compound & case & method & remark & result \\
\hline
substitutional N on the O site in amorphous In-Zn-O (In:Zn = 1:1) & average over sites & DD-PBE0 & a learned potential made the glass; not checked against measurements, and a related check on crystals missed; the sites that gave a value needn't be typical & reaction energy of filling the O vacancy (negative if favourable) (from ½N2, charge 0 when empty and -1 when filled, Fermi level at the conduction band minimum) 0.76 eV \\
N_O defect in a-In-Ga-Zn-O with a cation ratio of In:Ga:Zn = 3:1:1 & average over sites & HISS & a learned potential made the glass; not checked against measurements, and a related check on crystals missed; the sites that gave a value needn't be typical & reaction energy of filling the O vacancy (negative if favourable) (from ½N2, charge 0 when empty and -1 when filled, Fermi level at the conduction band minimum) 0.18 eV \\
Cl_O defect in a-In-Ga-Zn-O with a cation ratio of In:Ga:Zn = 5:1:3 & O site, original bond lengths 2.10 Å (Zn) and 2.10, 2.12, 2.33 Å (In) & HISS & a learned potential made the glass; not checked against measurements; one site in one model; includes a lasting rearrangement of the glass & reaction energy of filling the O vacancy (negative if favourable) (from ½Cl2, charge 0 when empty and +1 when filled, Fermi level at the conduction band minimum) -2.05 eV; reaction energy of filling the O vacancy (negative if favourable) (from ½Cl2, charge +2 when empty and +1 when filled, Fermi level at the conduction band minimum) -2.50 eV \\
substitutional Cl on the O site in amorphous Ga-Zn-O (Ga:Zn = 1:5) & average over sites & r2SCAN meta-GGA & a learned potential made the glass; not checked against measurements & reaction energy of filling the O vacancy (negative if favourable) (from ½Cl2, charge 0 when empty and +1 when filled, Fermi level at the conduction band minimum) -2.35 eV; reaction energy of filling the O vacancy (negative if favourable) (from ½Cl2, charge +2 when empty and +1 when filled, Fermi level at the conduction band minimum) -2.75 eV \\
substitutional F on the O site in amorphous In-Zn-O (In:Zn = 2:1) & O site, d(O–Zn) = 1.89, 1.98 Å and d(O–In) = 2.15, 2.18 Å in the pristine structure & HSE06 (relaxed in HSE06) & a learned potential made the glass; not checked against measurements; one site in one model; includes a lasting rearrangement of the glass & reaction energy of filling the O vacancy (negative if favourable) (from ½F2, charge +2 when empty and +1 when filled, Fermi level at the conduction band minimum) -3.66 eV \\
Cl_O defect in a-In-Ga-Zn-O with a cation ratio of In:Ga:Zn = 4:2:3 & at an O site with original In–O bond lengths of 2.05, 2.10 and 2.11 Å & r2SCAN meta-GGA & a learned potential made the glass; not checked against measurements; one site in one model; includes a lasting rearrangement of the glass & reaction energy of filling the O vacancy (negative if favourable) (from ½Cl2, charge 0 when empty and +1 when filled, Fermi level at the conduction band minimum) -2.24 eV; reaction energy of filling the O vacancy (negative if favourable) (from ½Cl2, charge +2 when empty and +1 when filled, Fermi level at the conduction band minimum) -2.19 eV \\
substitutional F on the O site in amorphous Ga-Zn-O (Ga:Zn = 2:1) & average over sites & HSE06 (relaxed in HSE06) & a learned potential made the glass; not checked against measurements & reaction energy of filling the O vacancy (negative if favourable) (from ½F2, charge 0 when empty and +1 when filled, Fermi level at the conduction band minimum) -3.87 eV; reaction energy of filling the O vacancy (negative if favourable) (from ½F2, charge +2 when empty and +1 when filled, Fermi level at the conduction band minimum) -4.87 eV \\
Cl on O's site in amorphous InGaZnO4 & at an O site originally bonded to Ga at 1.83 Å, Zn at 1.93 Å, Zn at 1.96 Å & DD-PBE0 & a learned potential made the glass; not checked against measurements; one site in one model; includes a lasting rearrangement of the glass & reaction energy of filling the O vacancy (negative if favourable) (from ½Cl2, charge 0 when empty and +1 when filled, Fermi level at the conduction band minimum) -2.86 eV; reaction energy of filling the O vacancy (negative if favourable) (from ½Cl2, charge +2 when empty and +1 when filled, Fermi level at the conduction band minimum) -3.03 eV \\